Q: What does r2SCAN molecular dynamics give for the recoil ejection of H from the surface of amorphous SiO$_{2}$ with 2.1 OSiMe3 and 2.1 OH groups per nm² (kick along the outward normal to the H atom, which has 1 H-O bond to the surface and lies 3.80 Å below the highest atom, 1.45 nm² cell at 0 K) (remark: not checked against measurements; a learned potential made the glass; from the kinematics of one elastic head-on hit from behind, so not a sputtering threshold)?
A: The minimum incident He ion energy to reach the recoil threshold is 12.9 eV, the minimum incident Ne ion energy to reach the recoil threshold is 45.9 eV, the minimum incident Ar ion energy to reach the recoil threshold is 86.6 eV, the minimum incident Kr ion energy to reach the recoil threshold is 177 eV, the minimum incident Xe ion energy to reach the recoil threshold is 275 eV and the min. e-beam energy for threshold recoil is 3.81 keV.

Task: estimate the HSE06 on r2SCAN geometries result for an O atom (bonded to 1 Ga and 3 Zn; 2.90 Å from the defect) at an O vacancy holding one H (charge +1; as H on metal; the missing O was bonded to 2 In and 1 Ga; nearest metals Ga at 1.8 Å, In at 2.5 Å, In at 2.5 Å, Zn at 3.2 Å and In at 3.6 Å) in amorphous In-Ga-Zn oxide (In:Ga:Zn = 5:1:6) (remark: such values missed their lab check; a learned potential made the glass).
Answer: ¹⁷O NMR quadrupolar coupling parameter C_Q 1.87 MHz

Q: What does ωB97M-V//ωB97X-D3(BJ) give for gaseous CoCp(PMe3) (name: (cyclopentadienyl)(trimethylphosphine)cobalt) (remark: more diffuse functions might bind the anion more; the ion is at best metastable)?
A: The Co(3d) character of the attached electron's orbital at the anion's equilibrium geometry is 59 %, the Co(4s) character of the attached electron's orbital at the anion's equilibrium geometry is 16 %, the C(2p) character of the attached electron's orbital at the anion's equilibrium geometry is 8 %, the P(3p) character of the attached electron's orbital at the anion's equilibrium geometry is 6 %, the excess-electron orbital weight outside the occupied free-atom shells (relaxed anion) is 9 % and the RMS radius of the excess-electron orbital in the relaxed anion is 1.7 Å.

Q: What does rev-vdW-DF2 give for the reaction Ni(CH3N(CH3)CH2CHN(CH3)CH3)* → Ni* + CH3N(CH3)CH2CHN(CH3)CH3* on Ni/Si-terminated NiSi(010) (axes b < a < c) (remark: this method missed its lab check)?
A: The forward activation barrier from the adsorbed reactant is 0.90 eV.

Q: What does r2SCAN on HSE06 geometries give for the phosphorus-aluminum pair (P$_{Si}$–Al$_{Si}$) in zircon (ZrSiO$_{4}$) (charge +1, spin 1/2, about Cs symmetry, nucleus: Al with 4 O at 1.71 to 1.81 Å, part of the defect, 1.81 Å from the atom with the most spin) (remark: the sign means little, as η is near 1)?
A: The ²⁷Al quadrupolar coupling constant is -11.9 MHz.

Q: What does PBE0-D3(BJ)//ωB97X-D3(BJ) give for the gas-phase ion-pair formation e⁻ + MnCp(CO)2(N2) → MnCp(CO)2⁻ + N2⁺ + e⁻ (remark: not checked against measurements; the double hybrid and the other functionals disagree)?
A: The thermodynamic energy threshold E$_{thr}$ at 0 K is 15.30 eV.

Task: estimate the r2SCAN result for an O atom (bonded to 1 In and 3 Zn; 3.70 Å from the defect) at interstitial H (charge -1; as a hydroxyl; nearest metals Zn at 2.0 Å, Zn at 2.3 Å, Zn at 2.5 Å, Zn at 2.5 Å and Zn at 2.8 Å) in amorphous In-Zn oxide (In:Zn = 1:5) (remark: not checked against measurements; a learned potential made the glass; it may ionize in a larger cell; metals trap two of the electrons, and in HSE06 such forms are almost never as stable as charge +1; without the cell's charged background, about 0.2 eV higher per unit of positive charge; with the core hole its sign may differ).
Answer: O 1s binding energy shift in the initial-state approximation, relative to the O mean in the pristine film -0.19 eV and O 1s binding energy shift in the initial-state approximation, relative to the same atom without the defect -0.11 eV

Task: estimate the binary-encounter-Bethe (BEB) theory on G0W0 levels//ωB97X-D3(BJ) result for gaseous Nb(NtBu)Cl3 (name: (tert-butylimido)trichloroniobium) (remark: not checked against measurements).
Answer: k$_{ion}$ (Maxwellian electrons, k$_{BT}$ = 2 eV) 5e-16 m³/s, k$_{ion}$ (Maxwellian electrons, k$_{BT}$ = 3 eV) 4.8e-15 m³/s, k$_{ion}$ (Maxwellian electrons, k$_{BT}$ = 5 eV) 3.5e-14 m³/s and k$_{ion}$ (Maxwellian electrons, k$_{BT}$ = 10 eV) 1.9e-13 m³/s

Task: estimate the PBEsol on HSE06 geometries result for interstitial Ru in α-Al2O3 in R-3c (charge -1, spin 1/2, about C1 symmetry, nucleus: Ru with 4 O at 2.01 to 2.52 Å and 3 Al at 2.19 to 2.28 Å, part of the defect and with the most spin) (remark: transition-metal guests' couplings missed their lab check; this charge is never the stable one; the orbital term is left out, and may be large).
Answer: isotropic hyperfine coupling constant a$_{iso}$ for ruthenium-101 -131 MHz and ¹⁰¹Ru anisotropic hyperfine constant b (A∥ = a + 2b) 24.7 MHz

Q: What does r2SCAN+rVV10 give for Ruddlesden-Popper Sr4Hf3O10 ((001) film at 0% biaxial strain, space group P21/c) (remark: not checked against measurements; the Ruddlesden-Popper cell can't hold tilts that may lower it)?
A: The effective number of nearest neighbors around Hf is 6, the largest hafnium shift from the ideal position is 0.09 Å and the largest oxygen shift from the ideal position is 0.40 Å.

Task: estimate the PBEsol result for Ce-doped polar orthorhombic ZrO$_{2}$ (Pca2₁) with Ce on 12.5% of cation sites ((111) film at +2% biaxial strain, one quasi-random Zr28Ce4O64 cell, lowest unconstrained path found for polarization reversal in 32 formula units) (remark: not checked against measurements; its saddle is one of uniform reversal).
Answer: ferroelectric switching barrier 10.5 meV per formula unit

Q: What does r2SCAN+rVV10//rev-vdW-DF2 give for N$_{2}$* on Al/Cu-terminated θ-CuAl$_{2}$(101) (remark: the same calculation in rev-vdW-DF2 missed its lab check on binding energies)?
A: The free energy of adsorption with harmonic vibrational contributions at 200 °C and 10 Pa is 0.77 eV, the free energy of adsorption with harmonic vibrational contributions at 300 °C and 10 Pa is 0.94 eV and the free energy of adsorption with harmonic vibrational contributions at 400 °C and 10 Pa is 1.10 eV.